First-principles data

Crystal; Space group; Case; Method; Remark; Result
W₃MoO₁₂; Cm, #8; at 5 GPa; PET-OMat-S (machine-learned potential); -; average volume per atom 14.0 Å³/atom
ZrTaF6; Fm-3m; -; DFT (LDA); -; softest optical mode frequency at q = 0 (negative if unstable) 79.11 cm^-1
SnSiO₄; P6₃mc, #186; -; PBE0@PBE; -; computed energy gap 5.69 eV
β-strontium disilicide; -; (110) biaxial strain, ε∥ = +3%, ε⊥ = 0; PET-OMat-S (machine-learned potential); -; "total energy per atom referenced to zero strain 18.05 meV atom⁻¹; ⟨σ∥⟩ (tension positive) 3.925 GPa"
Si₃C₅; -; nanosheet; DFT (LDA); doubtful; conduction band minimum below the vacuum level 4.46 eV
Ba₂Bi; I4/mmm, #139; -; PET-MAD-S 1.6 (machine-learned potential); -; average volume per atom 44.6 Å³/atom
InGa₃N₃Sb; Pmm2, #25; -0.8% uniaxial strain parallel to [100]; DFT (PBE); -; "density of states within about 0.2 eV of the Fermi energy 0.138 states/eV per atom; total energy per atom referenced to zero strain 0.313 meV atom⁻¹; uniaxial stress (+ tensile, − compressive) -0.965 GPa"
KNaFe₂F₇; Imm2, #44; -; PBE+U; -; net magnetization 0.09 μB/atom